Q: What does PBEsol give for Zr3Co3Zn2Hg in #38 (Amm2 order with 50% unlike pairs)?
A: The volume is 15.5 Å³/atom.